DFT results

formula, case, theory, remark, Hf-177 isotropic HFCC [MHz], axial part (A∥ − A_iso)/2 of the ¹⁷⁷Hf hyperfine tensor [MHz]
ferroelectric orthorhombic hafnium oxide, "Ti substitutional on Hf, charge +1, spin 1/2, about C1 symmetry, nucleus: Hf with 7 O at 2.09 to 2.23 Å, 2.13 Å from the atom with the most spin", r²SCAN on HSE06 geometries, "hardly checked against measurements for such a metal; a lower, rearranged state exists; the electron may be partly the host's own; the isotropic part lacks core polarization", -16.6, -0.47